Calculations on Li9Sn4 (space group P6_3/mmc, No. 194) with MACE-MPA-0 (machine-learned potential) yield a ΔEf of -0.38 eV per atom.
Calculations on Li2Ag (space group R3m, No. 160) with PET-OMAD-S (machine-learned potential) yield a ΔEf of -0.09 eV per atom.